Calculated properties

Sc3In2AlN6(100) in C2/m, #12 (14.3 Å slab) was studied in revPBE, where its electron affinity equals 3.10 eV.

Within PBEsol, Ge3SSeTe(11-20) in P3m1, #156 (4.0 Å slab) is found to have a surface energy of 0.25 J/m².

ordered SnS1.25Se0.75 in P3m1, #156 was studied in PBE+D3(BJ), where its lattice constant a equals 3.729 Å and its lattice constant c equals 23.65 Å.

Within SevenNet-l3i5 (machine-learned potential), SnGe4Te5 in Cm is found to have a volume of 29.4 Å³ per atom.

Within RPBE, a neutral V_{Sr} center in SrI2 in Fm-3m, #225 (Sr-rich environment, 24 atoms per supercell) is found to have a formation energy of 6.61 eV.

ordered Hf0.5Zr0.5Cl4 in P2, #3 was studied in PBEsol (remark: doubtful: it includes the strain energy of another functional's geometry), where its formation energy equals -1.93 eV per atom.

TiS2 in I41/amd, #141 was studied in PBEsol, where its lattice constant a equals 6.811 Å and its lattice constant c equals 9.581 Å.

A neutral Al_{i} center in zinc-blende AlP in F-43m, #216 (32-atom supercell) was studied in SCAN (remark: doubtful: the moment doesn't fit the electron count, so bands are partly filled on this k-mesh), where its net spin moment of the cell equals 0.778 μB and its largest spin moment on one atom equals 0.015 μB.

Measurements on PtSi (Pnma) find a work function of 4.97 eV. orthorhombic PtSi(001) in Pnma, #62 (9.0 Å slab) was studied in PBE, where its work function equals 4.80 eV.

Experimentally, NiSi (Pnma) has a work function of 4.84 eV. Within r2SCAN, B20 NiSi(001) (6.7 Å slab) is found to have a work function of 4.67 eV.

The (10-11) face of brizziite (NaSbO3) (18.0 Å slab) was studied in PBE+D3(BJ) (remark: doubtful: it includes the strain energy of another functional's geometry), where its surface energy equals 1.15 J/m².

Within PBE, TaNb2N3(10-10) in R32, #155 (4.4 Å slab) is found to have a calculated band gap of 0.00 eV.

Within r2SCAN, the (001) surface of HfTe2 in Fd-3m (11.3 Å film) is found to have a surface energy of 0.40 J/m².

The (100) surface of Si in C2/m (10.4 Å film, hydrogen-capped) was studied in LDA, where its electron affinity equals 3.90 eV.

Within LDA, In2SiS(11-20) in R3m, #160 (4.3 Å slab) is found to have a surface energy of 0.46 J/m².

Within LDA, a sheet of Sn3GeSe8 in P-3m1 (1 layer) is found to have an ionization potential of 6.15 eV.